1. GeSbSe in C2/m, sheet, 1 layer: DFT-LDA E<sub>vac</sub> − E<sub>VBM</sub> 4.75 eV
2. monoclinic ScTaO<sub>4</sub> in P2/m, two-dimensional (2D) nanosheet, thickness of 2 layers: HISS+SOC E<sub>vac</sub> − E<sub>VBM</sub> 9.80 eV
3. tetragonal Na<sub>5</sub>HCl<sub>4</sub>(100) in I4/mmm, 5.9-Å-thick slab: GGA-PBEsol E<sub>vac</sub> − E<sub>VBM</sub> 4.64 eV
4. monoclinic ZnInGeAs<sub>3</sub>(010) in Cm, 8.2-Å-thick slab: r²SCAN+D3(BJ)-ATM E<sub>vac</sub> − E<sub>VBM</sub> 5.10 eV